At the LDA level, WCrCN in Pmm2 shows a density of states within about 0.4 eV of the Fermi level of 0.386 states/eV per atom.